clean Ge(100)-p(2×2) with buckled dimers, surface Ge atom (bonded to 3 Ge, and to Al of the adsorbate; 0.3 Å below the adsorbate-free surface's top heavy atom) beside reacted AlMe3 (split into C2H6Al (on Ge) and CH3 (on Ge)), coverage 0.78 per nm² by PBEsol ΔSCF on r2SCAN+rVV10 geometries (remark: its lab check passed, but had no case like this; a 3p hole stands in for the 3d one; other products may be lower) → core-level Ge 3d5/2 binding energy (from the vacuum level of the adsorbate-free surface, calibrated to one measured line) 33.64 eV, core-level Ge 3d5/2 binding-energy shift (relative to the substrate's own line) -0.19 eV
bare Si0.5Ge0.5(100), with buckled dimers (p(2×2)), surface Ge atom (bonded to H and 3 Si; 0.4 Å below the adsorbate-free surface's top heavy atom) beside reacted HCl (split into Cl (on Si) and H (on Ge)), coverage 0.82 per nm² by PBEsol ΔSCF on r2SCAN+rVV10 geometries (remark: one random arrangement of the alloy; a 3p hole stands in for the 3d one; other products may be lower) → core-level Ge 3d5/2 binding energy (from the vacuum level of the adsorbate-free surface, calibrated to one measured line) 34.16 eV, core-level Ge 3d5/2 binding-energy shift (relative to the substrate's own line) 0.23 eV